DFT results

* Ti2NbB4 (space group Immm, orthorhombic), substitutional Sn on the Nb site, substitution level 1/5: LDA near-Fermi-level density of states (DOS, window half-width ≈ 0.4 eV) 0.305 states/eV per atom
* YPd5Ga (space group P4/mmm), neutral Y vacancy, 28-atom cell: optB88-vdW near-Fermi-level density of states (DOS, window half-width ≈ 0.4 eV) 0.653 states/eV per atom
* Co7Ni (space group Fm-3m): r2SCAN near-Fermi-level density of states (DOS, window half-width ≈ 0.4 eV) 0.866 states/eV per atom, DOS spin polarization near EF -72.19 %, largest local spin magnetic moment μ_spin 1.945 Bohr magnetons
* V4GaSiN2 (space group P-6m2, hexagonal), substitutional In on the vanadium site (site 1 of 2), substitution level 1/16: rSCAN near-Fermi-level density of states (DOS, window half-width ≈ 0.4 eV) 0.704 states/eV per atom
* SrCr4Se8 (space group R-3m, rhombohedral): PBEsol near-Fermi-level density of states (DOS, window half-width ≈ 0.4 eV) 0.530 states/eV per atom, DOS spin polarization near EF 86.01 %, largest local spin magnetic moment μ_spin 2.683 Bohr magnetons
* D03 Fe3Ge, substitutional In on the Fe site (next to 4 Fe and 4 Ge), 16.7% In-doped: HSE06 near-Fermi-level density of states (DOS, window half-width ≈ 0.4 eV) 0.366 states/eV per atom, DOS spin polarization near EF -29.73 %, total magnetic moment per cell 14.88 Bohr magnetons, largest local spin magnetic moment μ_spin 3.209 Bohr magnetons
* NiAu2Zn (space group P4/mmm), neutral Ni-on-Au antisite, 32-atom cell: r2SCAN near-Fermi-level density of states (DOS, window half-width ≈ 0.4 eV) 0.502 states/eV per atom
* Si5C (space group P2/m, monoclinic): vdW-DF2 near-Fermi-level density of states (DOS, window half-width ≈ 0.4 eV) 0.079 states/eV per atom
* Hf5Si3 (space group P63/mcm, hexagonal): r²SCAN+SOC near-Fermi-level density of states (DOS, window half-width ≈ 0.4 eV) 0.465 states/eV per atom
* TaWSe4 (space group P-6m2, hexagonal), neutral Se self-interstitial, 24 atoms per supercell: rev-vdW-DF2 (remark: doubtful: the cells may differ in a second way, such as a distortion that only some of them made, so their differences needn't come from the stated change) near-Fermi-level density of states (DOS, window half-width ≈ 0.4 eV) 0.347 states/eV per atom
* Ru2RhCoAl4 (space group R-3m), neutral Co vacancy, 32-atom cell: r2SCAN near-Fermi-level density of states (DOS, window half-width ≈ 0.4 eV) 0.384 states/eV per atom
* Sr5Pd2Ag (space group Fmmm, orthorhombic), neutral interstitial N, 32 atoms per supercell: HSE06 near-Fermi-level density of states (DOS, window half-width ≈ 0.4 eV) 0.469 states/eV per atom